Crystal & System & Method & Remark & Result \\
\hline
Si(001)–SiO$_{2}$ interface model 3 & Si atom (bonded to 1 O at 1.64 Å and 3 Si at 2.32 to 2.35 Å; 3.0 Å from the defect's centre; 2.4 Å into the Si from the interface) at a regular Si-Si bond with added H (charge 0; spin moment 1 μB; 0.5 Å into the Si from the interface) in a stack & PBEsol ΔSCF on HSE06 geometries & atoms' shifts narrowly missed their lab check; one small model of the interface; the passivant doesn't stay bonded at the defect; the named bond stays whole, and another breaks; the frozen core made Si's shifts 12% too large in test molecules & initial-state term of ΔE$_{B}$(Si 2p) relative to the same atom in the defect-free model 0.03 eV; final-state contribution to the Si 2p core-level shift relative to the same atom without the defect 0.00 eV \\
SiO$_{2}$ on polar 4H-SiC surfaces & Si atom (bonded to 4 C at 1.80 to 1.87 Å; bonded to the added C; 3.5 Å into the 4H-SiC from the interface at the C face (000-1) of 4H-SiC) at interstitial C (charge +1; spin moment 1 μB; 5.3 Å into the 4H-SiC from the interface at the C face (000-1) of 4H-SiC) in a stack & PBEsol ΔSCF on HSE06 geometries & atoms' shifts narrowly missed their lab check; one small model of the interface; the frozen core made Si's shifts 12% too large in test molecules & Si 2p ΔBE (initial-state part, ref. mean BE inside 4H-SiC without the defect) 0.40 eV; final-state (FS) part of the silicon 2p photoemission line shift from the interior average of the 4H-SiC in the absence of the defect -0.04 eV \\